* Zr2TiAuC (space group P4/mmm): DFT-r2SCAN 450 nm reflectance 49 %, 550 nm reflectance 48 %, 633 nm reflectance 48 %, 650 nm reflectance 49 %
* YNb6Sn6 (space group P6/mmm): DFT-r2SCAN 450 nm reflectance 46 %, 550 nm reflectance 48 %, 633 nm reflectance 51 %, 650 nm reflectance 52 %
* Au8Sn3 (space group C2/m): DFT-r2SCAN 450 nm reflectance 64 %, 550 nm reflectance 69 %, 633 nm reflectance 71 %, 650 nm reflectance 71 %
* SrPdZn2Ge (space group Imm2): DFT-r2SCAN 450 nm reflectance 57 %, 550 nm reflectance 58 %, 633 nm reflectance 56 %, 650 nm reflectance 56 %
* Ca2Mg3Si4 (space group C2/m): DFT-r2SCAN 450 nm reflectance 48 %, 550 nm reflectance 46 %, 633 nm reflectance 45 %, 650 nm reflectance 44 %
* VPdCu (space group P4/nmm): DFT-r2SCAN 450 nm reflectance 59 %, 550 nm reflectance 64 %, 633 nm reflectance 61 %, 650 nm reflectance 61 %
* SrAg2Sb2 (space group P4/nmm): r²SCAN+rVV10 450 nm reflectance 43 %, 550 nm reflectance 37 %, 633 nm reflectance 32 %, 650 nm reflectance 30 %
* Gd2RuOsP2O2 (space group P-4m2): DFT-r2SCAN 450 nm reflectance 38 %, 550 nm reflectance 43 %, 633 nm reflectance 44 %, 650 nm reflectance 43 %
* Ba3Pt2Zn9 (space group Immm): DFT-r2SCAN 450 nm reflectance 48 %, 550 nm reflectance 50 %, 633 nm reflectance 58 %, 650 nm reflectance 58 %
* La2Pt3InAl4 (space group P-4m2): DFT-r2SCAN 450 nm reflectance 50 %, 550 nm reflectance 49 %, 633 nm reflectance 53 %, 650 nm reflectance 55 %
* Au2ZnAl (space group P4mm): DFT-r2SCAN 450 nm reflectance 64 %, 550 nm reflectance 60 %, 633 nm reflectance 64 %, 650 nm reflectance 66 %
* La4SbTeSe2 (space group Imma): r²SCAN+rVV10 450 nm reflectance 26 %, 550 nm reflectance 24 %, 633 nm reflectance 19 %, 650 nm reflectance 18 %
* Ba2AgGe (space group P21/m): DFT-r2SCAN 450 nm reflectance 42 %, 550 nm reflectance 42 %, 633 nm reflectance 39 %, 650 nm reflectance 40 %
* Y2Rh2Sn (space group C2/c): DFT-r2SCAN 450 nm reflectance 49 %, 550 nm reflectance 50 %, 633 nm reflectance 52 %, 650 nm reflectance 53 %
* Sc3AlGe2 (space group Immm): DFT-r2SCAN 450 nm reflectance 43 %, 550 nm reflectance 42 %, 633 nm reflectance 47 %, 650 nm reflectance 48 %
* As8Se3 (space group R-3m): r²SCAN+rVV10 450 nm reflectance 61 %, 550 nm reflectance 58 %, 633 nm reflectance 55 %, 650 nm reflectance 55 %
* La2AgZn5 (space group Cmcm): DFT-r2SCAN 450 nm reflectance 58 %, 550 nm reflectance 58 %, 633 nm reflectance 60 %, 650 nm reflectance 61 %
* Zr5Co4Ru (space group P4/mmm): DFT-r2SCAN 450 nm reflectance 50 %, 550 nm reflectance 47 %, 633 nm reflectance 46 %, 650 nm reflectance 47 %
* PdAu7 (space group Fm-3m): DFT-r2SCAN 450 nm reflectance 55 %, 550 nm reflectance 58 %, 633 nm reflectance 67 %, 650 nm reflectance 70 %
* BiScS2 (space group R-3m): DFT-r2SCAN 450 nm reflectance 28 %, 550 nm reflectance 42 %, 633 nm reflectance 33 %, 650 nm reflectance 32 %
* La2Ru2Ga3 (space group P-1): DFT-r2SCAN 450 nm reflectance 51 %, 550 nm reflectance 53 %, 633 nm reflectance 55 %, 650 nm reflectance 55 %
* Ag3Br4 (space group I41/amd): r²SCAN+rVV10 450 nm reflectance 10 %, 550 nm reflectance 8 %, 633 nm reflectance 12 %, 650 nm reflectance 12 %
* Sc3GaO (space group Cmcm): DFT-r2SCAN 450 nm reflectance 43 %, 550 nm reflectance 44 %, 633 nm reflectance 44 %, 650 nm reflectance 44 %
* Y4Pt5Cu (space group C2/m): DFT-r2SCAN 450 nm reflectance 50 %, 550 nm reflectance 46 %, 633 nm reflectance 47 %, 650 nm reflectance 48 %
* Ba2ScP2 (space group Ibam): r²SCAN+rVV10 450 nm reflectance 29 %, 550 nm reflectance 23 %, 633 nm reflectance 20 %, 650 nm reflectance 19 %
* Sr4CrTa3O12 (space group Im-3m): r²SCAN+U 450 nm reflectance 9 %, 550 nm reflectance 6 %, 633 nm reflectance 2 %, 650 nm reflectance 1 %
* PuIn3 (space group Pm-3m): DFT-r2SCAN 450 nm reflectance 65 %, 550 nm reflectance 68 %, 633 nm reflectance 70 %, 650 nm reflectance 70 %
* Sc4GaTe2Se (space group P2/m): DFT-r2SCAN 450 nm reflectance 34 %, 550 nm reflectance 34 %, 633 nm reflectance 38 %, 650 nm reflectance 38 %
* Ca3Zn (space group Pnma): DFT-r2SCAN 450 nm reflectance 66 %, 550 nm reflectance 71 %, 633 nm reflectance 74 %, 650 nm reflectance 75 %
* Sc2Ir3Al9 (space group Cmcm): DFT-r2SCAN 450 nm reflectance 47 %, 550 nm reflectance 49 %, 633 nm reflectance 49 %, 650 nm reflectance 48 %
* Sc4TaRu5 (space group P4/mmm): DFT-r2SCAN 450 nm reflectance 46 %, 550 nm reflectance 45 %, 633 nm reflectance 50 %, 650 nm reflectance 51 %
* ScPd6In8 (space group R-3): DFT-r2SCAN 450 nm reflectance 62 %, 550 nm reflectance 59 %, 633 nm reflectance 55 %, 650 nm reflectance 54 %